Simulation summary

rhombohedral Sn₄CuPd₂ (space group R3̄m, No. 166), (101̄0) in-plane biaxial strain of +0.8% / r2SCAN / lowest ω_opt(Γ) (< 0 if imaginary) 49.78 cm^-1